ordered Ga0.25Al0.75N (Cm) (+2.4% biaxial strain in the (001) plane) was studied in DFT (PBEsol), where its lattice constant a equals 11.72 Å, its lattice constant b equals 3.205 Å, its lattice constant c equals 5.379 Å, its density equals 3.895 g/cm³, its mean distance to the nearest neighbour equals 1.910 Å and its shortest distance from Al to its first shell of neighbours equals 1.898 Å.
MoV3Se8 (C2/m) was studied in DFT (PBEsol), where its lattice constant a equals 10.84 Å, its lattice constant b equals 6.575 Å, its lattice constant c equals 6.229 Å, its density equals 6.588 g/cm³, its mean distance to the nearest neighbour equals 2.462 Å and its β of the conventional cell equals 90.21 °.
Zn6VTi (P4/mmm) (+1.5% uniaxial strain along [110]) was studied in DFT (PBE), where its lattice constant a equals 3.908 Å, its lattice constant c equals 7.654 Å, its density equals 6.978 g/cm³, its mean distance to the nearest neighbour equals 2.714 Å, its shortest distance from V to its first shell of neighbours equals 2.703 Å and its longest distance from V to its first shell of neighbours equals 2.781 Å.
L10 TiGa (P4/mmm) was studied in DFT (PBEsol), where its lattice constant a equals 2.776 Å, its lattice constant c equals 3.914 Å, its density equals 6.473 g/cm³, its mean distance to the nearest neighbour equals 2.772 Å, its shortest distance from Ga to its first shell of neighbours equals 2.772 Å and its longest distance from Ga to its first shell of neighbours equals 2.776 Å.
SiSn (Imm2) was studied in DFT (PBE), where its lattice constant a equals 4.286 Å, its lattice constant b equals 7.422 Å, its lattice constant c equals 7.387 Å, its density equals 4.150 g/cm³ and its mean distance to the nearest neighbour equals 2.501 Å.
As measured, Hf0.5Ti0.5O2 (Pbcn) has a density of 7.21 g/cm³. Within DFT (PBEsol), ordered Hf0.5Ti0.5O2 (Pmmm) is found to have a lattice constant a of 3.087 Å, a lattice constant b of 6.638 Å, a lattice constant c of 6.677 Å, a density of 7.048 g/cm³, a mean distance to the nearest neighbour of 1.995 Å and a shortest distance from Hf to its first shell of neighbours of 2.026 Å.
Within DFT (PBEsol), ordered Cd0.5Zn0.5O (R3m) (at 4 GPa) is found to have a lattice constant a of 3.321 Å, a lattice constant c of 16.93 Å, a density of 6.463 g/cm³, a mean distance to the nearest neighbour of 1.998 Å, a shortest distance from O to its first shell of neighbours of 1.919 Å and a longest distance from O to its first shell of neighbours of 2.167 Å.
Within PBE+D3(BJ), ordered VW0.5Mo0.5S4 (Pmm2) (+1.6% biaxial strain in the (010) plane) is found to have a lattice constant a of 3.195 Å, a lattice constant b of 11.70 Å, a lattice constant c of 5.545 Å, a density of 5.112 g/cm³, a mean distance to the nearest neighbour of 2.365 Å and a shortest distance from V to its first shell of neighbours of 2.350 Å.
TiWO5 (Cc) was studied in DFT (PBE), where its lattice constant a equals 12.60 Å, its lattice constant b equals 4.892 Å, its lattice constant c equals 5.519 Å, its density equals 6.271 g/cm³, its mean distance to the nearest neighbour equals 1.821 Å and its β of the conventional cell equals 103.9 °.
Within PBE+U, FeMgKF6 (Imma) is found to have a lattice constant a of 7.233 Å, a lattice constant b of 7.446 Å and a lattice constant c of 10.45 Å.
Within DFT (PBE), CoCu (P-6m2) is found to have a lattice constant a of 2.499 Å, a lattice constant c of 4.257 Å, a density of 8.834 g/cm³ and a mean distance to the nearest neighbour of 2.499 Å.
In experiments on unstrained AlV2C (211 MAX phase, P63/mmc), the density is 4.8 g/cm³. In experiments on unstrained AlV2C (P63/mmc), a = 2.916, c = 13.13 Å. AlV2C MAX phase (+1% biaxial strain in the (0001) plane) was studied in r2SCAN meta-GGA, where its lattice constant a equals 2.916 Å, its lattice constant c equals 13.04 Å, its density equals 4.874 g/cm³, its mean distance to the nearest neighbour equals 2.196 Å, its shortest distance from Al to its first shell of neighbours equals 2.727 Å and its longest distance from Al to its first shell of neighbours equals 2.916 Å.